{"compound": "FeCo₂", "system": "(0001)-oriented film, about 12 Å thick ({111} on the underlying cubic axes), with Ir for the outermost Co", "method": "DFT (PBEsol)", "remark": "doubtful", "spin polarisation near the Fermi level [%]": 3.74}
{"compound": "B27 FeB(001) surface", "system": "6.0 Å film", "method": "DFT (PBEsol)", "remark": "doubtful: it includes the strain energy of another functional's geometry", "surface energy [J/m2]": 3.47}
{"compound": "WC-type NbN", "space_group": "P6̄m2", "system": "neutral nitrogen vacancy, 36-atom cell", "method": "DFT (PBE)", "mean outward shift of the defect site's first shell of neighbours [Å]": 0.013, "largest shift of a host atom [Å]": 0.018}
{"compound": "perovskite KMgF₃", "method": "DFT (PBE)", "mean electron mass [m_e]": 0.52}
{"compound": "orthorhombic ZrTi₃Si₈", "space_group": "Amm2", "method": "DFT (PBE)", "density of states within about 0.4 eV of the Fermi level [states/eV per atom]": 0.293}
{"compound": "GaAlO3", "space_group": "R-3", "system": "Hg substituting for Ga, 1 in 8", "method": "DFT (PBEsol)", "substitution energy [eV]": 6.34}
{"compound": "tetragonal CoPtAl₂(110) surface", "space_group": "P4/mmm", "system": "6.4 Å film", "method": "DFT (PBE)", "work function [eV]": 4.85}
{"compound": "tetragonal HfZrSi₂O₈", "space_group": "I4̄", "method": "MACE-MPA-0+D3(BJ) (machine-learned potential)", "volume [Å³/atom]": 9.9}